Computed values

AM05 gives HfZr$_3$CN$_3$ (space group Pmm2) (remark: doubtful: the k-mesh, or the interpolation on it, may be too coarse) a density of states within about 0.2 eV of the Fermi level of 0.304 states/eV per atom.
PBEsol gives Rh$_3$Hg$_2$Sb (space group P$\bar{3}$m1) a density of states within about 0.2 eV of the Fermi level of 0.718 states/eV per atom.
r2SCAN+D3(BJ) gives normal spinel MgAl$_2$O$_4$ (+1.2% uniaxial strain along [111]) a lowest optical phonon at the zone centre (negative if imaginary) of 261.4 cm⁻¹, a mean electronic relative permittivity of 2.902, a long-wavelength refractive index (mean over directions) of 1.704 and a birefringence (extraordinary less ordinary index) of 0.007. In experiments on unstrained MgAl2O4 (Fd-3m), the electronic permittivity is 2.95 (square of refractive index, labelled sodium D line). In experiments on unstrained MgAl2O4 (spinel, Fd-3m), the refractive index is 1.719 (at 589 nm, artificial).
MACE-MPA-0 (machine-learned potential) gives Ba$_2$SrZrAl$_2$O$_9$ (space group P$\bar{3}$m1) a bulk modulus of 142 GPa.
DD-RSH-CAM gives In2GaF5 (space group I4mm) a theoretical smallest direct gap of 4.756 eV.
r²SCAN predicts that PtCo$_2$NiGe$_2$ (space group Pmm2) has a magnetic moment of 0.35 μB/atom.
HSE06 predicts that YCo$_3$B$_2$ (space group P6/mmm) has a theoretical band gap of 0.00 eV. Measurements on YCo3B2 (P6/mmm) find a band gap of 0 eV (a metal, no gap).
mBJ predicts that CsOsF$_6$ (space group R$\bar{3}$m) has a largest spin moment on one atom of 2.596 μB.
PET-MAD-S 1.6 (machine-learned potential) gives Sn5S3Se2 (space group R-3m) (on the lattice of Pb5S3Se2) (remark: without LO-TO splitting) a highest zone-center phonon of 206 cm-1.
PBEsol gives Si13C (space group I-4m2) (on the lattice of Ge13C) (remark: without LO-TO splitting) a highest zone-center phonon of 485 cm-1.
rVV10 predicts that Ga$_2$BiSbSe$_4$Te$_2$ (space group Cm) has a formation energy of -0.27 eV/atom.
TM predicts that CaZn$_2$GaSi (space group I4mm) has a formation energy of -0.36 eV/atom.